Computed values

We ran HSE on a Ga dangling bond (backed by two As and one O) with added NH2 near the interface of Al2O3 on Ga-terminated GaAs(001) (0.7 Å into the GaAs from interface 1, the upper cation-terminated (001) face of GaAs against Al2O3) (remark: one site in one model; the site was built around H, so may be tight; a lower structure may be missing; the passivant also bonds to other atoms; not checked against measurements) and found that its E_bind (>0 = bound) relative to free NH2•, charge 0 before and after is 3.79 eV, its Eb (positive = bound) vs. free NH2 radical, EF = E_VBM of GaAs is 2.64 eV, its ΔEb (positive if bound) vs. free •NH2, EF = (E_VBM + E_CBM)/2 of GaAs is 3.27 eV and its Eb(NH2) relative to the isolated NH2 radical, Eb > 0 if bound, EF = EC of GaAs is 3.66 eV.
When a Ge dangling bond (backed by two Ge and one Si) with added NH2 near the interface of SiO2 on relaxed Si0.25Ge0.75(001) (0.5 Å into the Si0.25Ge0.75 from interface 2) is calculated with HISS (remark: one site in one model; the site was built around H, so may be tight; a lower structure may be missing; not checked against measurements), the E_bind (>0 = bound) relative to free NH2•, charge 0 before and after is 3.00 eV, the Eb (positive = bound) vs. free NH2 radical, EF = E_VBM of Si0.25Ge0.75 is 3.00 eV, the ΔEb (positive if bound) vs. free •NH2, EF = (E_VBM + E_CBM)/2 of Si0.25Ge0.75 is 2.74 eV and the Eb(NH2) relative to the isolated NH2 radical, Eb > 0 if bound, EF = EC of Si0.25Ge0.75 is 2.19 eV.
When a Ge dangling bond (backed by three Ge) with added NH2 near the interface of Al2O3 on Ge(001) (0.5 Å into the Ge from interface 2, the lower (001) face of Ge against Al2O3) is calculated with HISS (remark: one site in one model; the site was built around H, so may be tight; a lower structure may be missing; its depth differs with its charge; not checked against measurements), the E_bind (>0 = bound) relative to free NH2•, charge 0 before and after is 2.82 eV, the binding energy (positive if bound) relative to a free NH2 radical, Fermi level at the VBM of Ge is 2.82 eV, the Eb relative to an isolated NH2 radical (positive if bound), EF at midgap of Ge is 2.72 eV and the energy released on binding a free NH2 radical, Fermi level at the conduction band minimum of Ge is 2.25 eV.